{"formula": "GaInSe₂", "sg": "P3m1", "xc": "HSEsol", "m_e* [m_e]": 0.13}